DFT results

The step edge parallel to [011] between (100) terraces of titanium nitride [No. 225] (stepped (3 -1 1) surface, terraces 4.5 Å across, non-reconstructed one-layer step, edge termination of second-lowest PBEsol formation energy with chemical potentials halfway between their limits, most undercoordinated atom Ti (3 neighbors), depleted in N by 0.5 atoms per repeat length relative to bulk and terraces) was studied in LDA on rescaled PBEsol geometries (remark: the same calculation in r2SCAN+rVV10 missed its lab check), where its formation energy per step period at the center of the chemical potential range bounded by the pure elements equals 1556 meV, its step line energy at the midpoint of the chemical potential range bounded by the pure elements equals 526.3 meV/Å, its E_step per period (Ti-rich, μ_Ti = μ of pure Ti) equals 467 meV and its E_step per period (N-rich, μ_N = μ of pure N) equals 2645 meV.

near-interface W_Ga plus H in an a-HfO2/a-InGa3Zn2O8 stack (1.5 Å from interface 1 on the amorphous InGa3Zn2O8 side) was studied in DFT-HSE06 (remark: one site in one model), where its total spin magnetisation in charge state +1 equals 1 μ_B and its highest Hirshfeld atomic spin density, on W, q = +1 equals 0.75 μ_B.

the reaction Ta(HCl)(NH)Cl2* → Ta(NH)Cl2* + HCl* on N-terminated ε-TaN(10-11) was studied in rev-vdW-DF2 (remark: a reactant or product has no intact minimum), where its transition-state Ta–Cl bond length for the bond being broken equals 3.71 angstrom, its transition-state imaginary-mode wavenumber with immobile slab atoms, sign dropped equals 43 cm^-1, its transition-state net Bader charge of the adsorbate equals -0.51 e and its zero-point vibrational energy correction to the forward reaction barrier equals -0.01 eV.

The As_Si–F_i pair in alpha-quartz silica (charge +1, spin 1/2, about C1 symmetry, nucleus: Si with 4 O at 1.60 to 1.65 Å, 2.57 Å from the atom with the most spin) was studied in DD-PBE0 on HSE06 geometries, where its spin density integrated over the atom's Voronoi cell equals -0.006 electrons.

A Ga atom (neighbours O at 1.76, 1.85 and 1.90 Å; H at 1.56 Å; nearest metal Ga at 3.09 Å; 1.56 Å from the defect) at an O vacancy holding one H (charge +1; as H on metal; the missing O was bonded to 4 Ga; nearest metals Ga at 1.8 Å, Ga at 2.1 Å, Ga at 2.2 Å, Ga at 2.3 Å and Ga at 3.4 Å) in amorphous Ga2O3 was studied in LAK on r2SCAN geometries (remark: such values missed their lab check; a learned potential made the glass), where its ⁷¹Ga quadrupole coupling constant (C_Q) equals -27.1 MHz and its quadrupole asymmetry parameter η equals 0.36.

Within RPBE//rev-vdW-DF2, the reaction CH3CH(CH3)NCHCHNC(CH2)CH3* → CH3CH(CH3)NCHCHNC(CH)CH3* + H* on Al/Co-terminated CoAl(110) (remark: not checked against measurements) is found to have an energy change of the surface reaction, each species adsorbed on its own of -0.26 eV.

Within LAK ΔSCF on r2SCAN geometries, an O atom (neighbours Ga at 1.83 Å (which has 4 O), Zn at 1.97 Å (4 O), Zn at 2.04 Å (4 O), In at 2.41 Å (5 O); 2.52 Å from the defect) at interstitial H (charge -1; as H on metal; nearest metals In at 1.9 Å, Zn at 2.1 Å, Ga at 2.1 Å, Zn at 2.3 Å and In at 3.1 Å) in amorphous InGaZnO4 (remark: not checked against measurements; a learned potential made the glass; usually not the lowest form at this charge; without the cell's charged background, about 0.2 eV higher per unit of positive charge) is found to have a ΔEB(O 1s) with respect to the pristine-film O average of 0.13 eV.

MoF6 adsorbed on a free monolayer of h-BN (coverage 0.74 per nm², intact) was studied in RPBE-D3//r2SCAN+rVV10 (remark: not checked against measurements), where its energy of adsorption, negative when adsorption is favorable equals -0.27 eV.

Within r2SCAN+rVV10//rev-vdW-DF2, the reaction CHCHCHCCHC* → CCHCHCCHC* + H* on Rh(111) (remark: not checked against measurements; the slab's lower magnetic state isn't used) is found to have an energy change of the surface reaction, each species adsorbed on its own of -0.34 eV.

Ni at the coincidence-site interface joining Mo(001) to TiN(001) (Mo-site substitutional solute 1.8 Å off the interface plane, 1 solute per 0.79 nm², 8:9 surface-cell ratio, 45° in-plane rotation, TiN under -0.7% and -0.7% strain) was studied in DFT-r2SCAN (remark: not checked against measurements; an idealized interface, with no sites tried inside the TiN), where its ΔE_seg (bulk Mo substitutional reference, negative = exothermic segregation) equals -2.74 eV.

An unsupported Ø 0.76 nm nanowire with [110] axial orientation, made of titanium aluminide [No. 123] (indices of the four-atom cell, 8 atoms per repeat, as Al4Ti4) was studied in DFT-r2SCAN (remark: not checked against measurements; magnetic here, unlike the bulk, perhaps spuriously), where its energy per atom relative to the bulk crystal at 0 K equals 1.077 eV per atom and its excess energy normalized by the nominal surface area at 0 K equals 2.05 J m-2.

Within LAK on r2SCAN geometries, an O atom (bonded to 3 Ga at 1.84 to 1.97 Å) in amorphous oxide of In and Ga in the atomic ratio 1:5 (quenched sample no. 2, free of defects) (remark: such values missed their lab check; a learned potential made the glass) is found to have a C_Q(¹⁷O) of 4.68 MHz.

Ir on Cu's site at the extrinsic stacking fault on (111) in Cu [Fm-3m] was studied in RPBE on r2SCAN geometries (remark: not checked against measurements), where its E_seg at the site nearest the fault plane, negative for binding equals 0.025 eV and its ΔE_seg (most favorable site near the fault, negative = segregation favored) equals 0.012 eV.

Zn at the [0001]-tilt Σ7 (21-30) symmetric grain boundary in hcp Ru (substitutional solute on the Ru site, 1.64 atoms nm⁻²) was studied in LAK + Landauer transport (remark: the same calculation in r2SCAN missed its lab check on pure metals' clean boundaries; may not be converged), where its excess specific resistance relative to the clean boundary equals 0.14 fΩ m², its area-normalized resistance equals 0.719 fΩ m², its mean probability of electron backscattering at the interface equals 51.4 % and its G/A (Landauer) equals 0.7145 ×10¹⁵ S/m².

a single Ti adatom on the Mo(110) surface was studied in r2SCAN+rVV10 (remark: this method missed its lab check on barriers), where its activation energy for adatom hopping along the easiest direction equals 0.369 eV.

An O atom (bonded to 3 Ga; 3.54 Å from the defect) at an O vacancy holding one H (charge +1; as H on metal; the missing O was bonded to 3 Ga; nearest metals Ga at 1.8 Å, Ga at 2.2 Å, Ga at 2.4 Å, Ga at 3.3 Å and Ga at 3.5 Å) in amorphous Ga-Zn oxide (Ga:Zn = 5:1) was studied in HSE06 on r2SCAN geometries (remark: such values missed their lab check; a learned potential made the glass), where its C_Q(¹⁷O) equals 6.12 MHz.